Simulation summary

Zn(C2H5)2 adsorbed on Ir(111)
functional: rev-vdW-DF2
remark: this method missed its lab check on binding energies; some starts fell apart, so it may be short-lived
G_ads (harmonic), 10 Pa, 200 °C: -0.47 eV
G_ads (harmonic), 10 Pa, 300 °C: -0.18 eV
G_ads (harmonic), 10 Pa, 400 °C: 0.11 eV